Computed values

PBEsol predicts that zinc blende ZnS (space group No. 216) (+1.5% isotropic strain within the (110) plane) has an energy relative to the unstrained cell of 3.650 meV/atom and a mean in-plane stress, positive in tension of 2.159 GPa. PBEsol predicts that orthorhombic SnGeO4 (space group No. 65) (applied [001]–[010] shear of +1.8%) has an energy relative to the unstrained cell of 0.846 meV/atom and a shear stress of 1.379 GPa. GFN1-xTB (tight binding) predicts that orthorhombic ScTi3C4 (space group No. 65) (+3% (010) biaxial strain, out-of-plane dimension fixed) has an energy relative to the unstrained cell of 26.79 meV/atom and a mean in-plane stress, positive in tension of 13.06 GPa. PET-OMAD-S (machine-learned potential) predicts that trigonal Zr2NbO6 (space group No. 164) (+3% (0001) biaxial strain, out-of-plane dimension fixed) has an energy relative to the unstrained cell of 30.25 meV/atom and a mean in-plane stress, positive in tension of 14.28 GPa. MACE-MPA-0 (machine-learned potential) gives rhombohedral FeIr3Sn4 (space group No. 146) (+2.4% isotropic strain within the (0001) plane) (remark: not the ground state) an energy relative to the unstrained cell of 1.979 meV/atom and a mean in-plane stress, positive in tension of 1.024 GPa. MACE-MPA-0 (machine-learned potential) gives cubic perovskite BZO ([001] axis strained uniaxially by -2.4%) an energy relative to the unstrained cell of 7.520 meV/atom and a uniaxial stress, positive in tension of -6.727 GPa. r2SCAN predicts that NaLaScNbO6 (space group C2/m) (+2% uniaxial strain along [100]) has an energy relative to the unstrained cell of 3.508 meV/atom and a uniaxial stress, positive in tension of 4.468 GPa. PET-OMat-S (machine-learned potential) gives γ-Nb4N3 (space group No. 139) (-3.6% (001) biaxial strain, out-of-plane dimension fixed) an energy relative to the unstrained cell of 78.59 meV/atom and a mean in-plane stress, positive in tension of -31.66 GPa. PET-MAD-S 1.6 (machine-learned potential) predicts that rhombohedral Hf5CN4 (space group No. 166) (-1.6% isotropic strain within the (0001) plane) has an energy relative to the unstrained cell of 7.562 meV/atom and a mean in-plane stress, positive in tension of -6.535 GPa. PBEsol predicts that moissanite-6H (carborundum) (-1.2% isotropic strain within the (11-20) plane) has an energy relative to the unstrained cell of 5.210 meV/atom and a mean in-plane stress, positive in tension of -6.740 GPa. PET-OMat-S (machine-learned potential) gives GaAlN2 (space group P3m1) (+1.5% biaxial strain in the (11-20) plane, other dimensions held) an energy relative to the unstrained cell of 6.670 meV/atom and a mean in-plane stress, positive in tension of 6.219 GPa. PBEsol gives monoclinic AlIn5As6 (space group No. 8) (ε = +2% along [010], all other strain components zero) an energy relative to the unstrained cell of 2.843 meV/atom and a uniaxial stress, positive in tension of 1.927 GPa.